Simulation summary

We ran r2SCAN+rVV10 on a top Hf atom (originally bonded to 5 F and 1 O) carrying 1 CH3 (the surface has 1 F fewer) on amorphous HfO2 with 6.7 F/nm² (1.19 nm² cell) (remark: one patch of a glass that a learned potential made; the surface is metastable, as it has a lower form) and found that its Bader charge of the Hf atom is 2.65 e, its total Bader charge of the ligands is -0.50 e, its outward displacement of the Hf atom is -0.03 Å, its length of the Hf atom's shortest bond to the surface is 1.96 Å and its number of the Hf atom's remaining bonds to the surface is 5.